DFT results

With HSE06, we obtain for BaRhSi<sub>3</sub> (space group Fmm2) a theoretical bandgap of 0.00 eV.
Calculations on ordered Cd<sub>0.6</sub>Hg<sub>0.4</sub>Se (space group R3m) (+1% biaxial strain parallel to (10-10), zero out-of-plane strain) with HSE06 yield a theoretical bandgap of 0.61 eV.
Calculations on Sc2Te2Se (space group Cc) (+4.5% shear strain between [010] and [001]) with MS1 yield a theoretical bandgap of 0.88 eV.
With evGW@r2SCAN, we obtain for SrMg<sub>3</sub>SnN<sub>4</sub> (space group Cm) (+2.25% biaxial strain parallel to (001), zero out-of-plane strain) a theoretical bandgap of 2.35 eV.
With r2SCAN-L, we obtain for ZrTiZn (space group P4/nmm) a theoretical bandgap of 0.00 eV.
With HSE06, we obtain for InGa5P5As (space group P3m1) a theoretical bandgap of 1.75 eV.
With GW (G0W0@HSE06), we obtain for ordered In<sub>0.75</sub>Al<sub>0.25</sub>P<sub>0.5</sub>As<sub>0.5</sub> (space group Cm) a theoretical bandgap of 1.52 eV.
Calculations on Zn2SnGeP4 (space group I-4) (+3.6% shear strain between [100] and [001]) with MN15 yield a theoretical bandgap of 2.91 eV.
Calculations on Sc<sub>2</sub>InN<sub>3</sub> (space group P-3m1) (uniaxial strain ε = +0.5% along [0001]) with DD-PBE0 yield a theoretical bandgap of 1.70 eV.
Calculations on NaLaHfO<sub>4</sub> (space group P4/nmm) with DD-r2SCANH yield a theoretical bandgap of 6.09 eV.
When WS2 (3R, R3m) at ambient pressure is measured, the optical gap is 2.07 eV. Calculations on 3R-tungsten disulfide (at a pressure of 3 GPa) with GFN1-xTB (tight binding) yield a theoretical bandgap of 1.63 eV.
Calculations on KSePTe (space group Cc) with AM05 yield a theoretical bandgap of 1.12 eV.
Calculations on Al<sub>4</sub>SeS<sub>3</sub>Cl<sub>4</sub> (space group P3m1) with HSE06+D3 yield a theoretical bandgap of 4.89 eV.
As measured, MgSe (zinc blende, F-43m) has a band gap of 4.05 eV (300 K). Calculations on rock-salt magnesium selenide with DD-r2SCANH yield a theoretical bandgap of 3.26 eV.
With evGW0@r2SCAN, we obtain for CaOsRuO<sub>6</sub> (space group P312) a theoretical bandgap of 0.48 eV.
Calculations on FrLi3S2 (space group P-3m1) (-1% biaxial strain in the (10-10) plane) with DD-PBE0 yield a theoretical bandgap of 4.88 eV.